DFT results

At the HSE06 on r2SCAN geometries level, c-SrTiO3:Nb (Pm-3m) with Nb_Ti on 6.25% of Ti sites, 1.0×10²¹ cm⁻³ (periodically doped with neutral impurities, r2SCAN cell parameters from before doping, excluding SOC) (remark: not checked against measurements; forms that distort the whole host were lower) shows a Fermi level above the conduction band edge (undoped host with as many electrons in rigid bands) of 0.167 eV and a density of states at the Fermi level (undoped host with as many electrons in rigid bands) of 1.1e+22 per eV per cm³.